formula  symmetry  system  functional  remark  electron effective mass [m_e]
Ta3SbO10  Pm, no. 6  -1.6% uniaxial deformation along [100]  PBEsol  doubtful  1.20
Ba4HfZr3O12  Im-3m, no. 229  -  LDA  -  0.46
MgZn2Se3  Imm2, no. 44  +1.5% uniaxial deformation along [001]  r2SCAN  -  0.16
HgSO4  F-43m  -  PBE  -  0.44